Simulation summary

r2SCAN+rVV10 predicts that orthorhombic KY3ThCoNi2C9 (#31) has a work of adhesion to Mg(0001) by r2SCAN+rVV10 of 0.42 J/m² and a wetting ratio with Mg(0001) by r2SCAN+rVV10 of 0.29. r2SCAN+rVV10 gives cubic Sc3InO (#221) (partner: Mg(0001)) a work of adhesion to Mg(0001) by r2SCAN+rVV10 of 2.05 J/m² and a wetting ratio with Mg(0001) by r2SCAN+rVV10 of 1.45.